Simulation summary

BaSrHgBi2 in Ima2 was studied in DFT (PBEsol), where its average distance d_avg from Sr to the 8 nearest atoms equals 3.508 Å.

Within DFT (PBEsol), SrPbHfTiO6 in Pmm2 is found to have an average distance d_avg from Sr to the 8 nearest atoms of 2.736 Å.

Within DFT (PBE), BaSrSi4 in C222_1 is found to have an average distance d_avg from Sr to the 8 nearest atoms of 3.327 Å.